DFT results

MoRh6Sn in P4/mmm, (001) surface by r2SCAN → surface energy 1.85 J m⁻²
alpha-Pb3V2O8 (001) surface by r2SCAN → surface energy 0.19 J m⁻²
Ca2Cu2Ga (011) surface in Immm by r2SCAN → surface energy 0.80 J m⁻²
Hf3Nb2Ga3 (10-11) surface in P63/mcm by r2SCAN → surface energy 2.33 J m⁻²
Nb5Si2As (110) surface in I4/mcm by r2SCAN → surface energy 2.27 J m⁻²
Cu2ZnSiTe2S2 in Fmm2, (001) surface by r2SCAN+rVV10 (remark: may be polar) → surface energy 0.61 J m⁻²
Y4SiC2 (131) surface in Cmcm by r2SCAN+rVV10 → surface energy 1.35 J m⁻²
TbNi4Si (010) surface in Cmmm, non-spin-polarized by r2SCAN → surface energy 2.01 J m⁻²